Crystal	Symmetry	Theory	Result
FeBa2O4	P21/c	HSE06	sizes of the largest moments within atomic spheres (Fe) 2.98 μB; sizes of the largest moments within atomic spheres (O) 0.15 μB
titanium monoxide	P1	HSE06	sizes of the largest moments within atomic spheres (Ti) 0.71 μB